First-principles data

Compound  Symmetry  Case  Theory  Remark  Heat of formation [eV atom⁻¹]
O4SiTi  #109  -  LDA  doubtful: it includes the strain energy of another functional's geometry  -3.27
BaCaO6PbZr  #8  1/1 superlattice  r2SCAN+rVV10  doubtful: it includes the strain energy of another functional's geometry  -2.84
Co3Ir3Ti2  #166  1/1 superlattice  r2SCAN+rVV10  doubtful: a missing or small moment may come from starting with too little spin, or none  -0.41
NiPtSi  #129  -  mBEEF  doubtful: it includes the strain energy of another functional's geometry  -0.66
ordered AgAl0.5Ga0.5S2  #156  3/3 superlattice  HSE06  -  -0.66
AgAuGeTe4Zn  #82  1/1 superlattice  r2SCAN  -  -0.19
ordered HfTa0.5Nb0.5Cr4  #115  2/2 superlattice  r2SCAN  -  0.08
ordered Zr0.5Ti0.5Nb2Cd  #47  2/2 superlattice  r2SCAN  -  0.10
B2 RuV  -  -  SevenNet-l3i5 (machine-learned potential)  -  -0.23
HfNTiZr  #8  1/1 superlattice  SevenNet-0 (machine-learned potential)  -  -0.98
GaGeSc2Ti2  #99  1/1 superlattice  rSCAN  -  -0.68
CdRu2Y3  #123  -  MS1  doubtful: it includes the strain energy of another functional's geometry  -0.37
AgAuO4P2  #6  1/1 superlattice  RPA@r2SCAN  -  -1.12
Ga2AlInSe2S2  P3m1  1 + 1 superlattice  rev-vdW-DF2  -  -0.67
AlGa2Ni2  #164  -  vdW-DF2  doubtful: it includes the strain energy of another functional's geometry  -0.26
InNbO4  #63  -  r2SCAN  -  -2.42